Computed values

| crystal | space group | system | method | remark | result |
|---|---|---|---|---|---|
| In2AlAs3 | #20 | Ge replacing As (Ge(As)) (next to 2 Al and 2 In), 1/12 substitution | PET-OMAD-S (machine-learned potential) | - | substitution energy E_sub 1.24 eV |
| CsKO8Cl2 | #166 | - | MN12-SX | - | computed band-gap energy 7.63 eV |
| Sc3N2 | #164 | neutral H at an interstitial site (H(i)), 35-atom supercell | optB88-vdW | - | D(E) averaged from about 0.4 eV below to about 0.4 eV above EF 0.412 states/eV per atom |
| SnSi4C3Ge2 | #156 | neutral Si antisite on the Ge site (Si(Ge)) (site 2 of 2), 30-atom host supercell, chemical potentials taken from the elemental phases | rev-vdW-DF2 | doubtful: it includes the strain energy of another functional's geometry | defect formation enthalpy ΔHf -0.41 eV |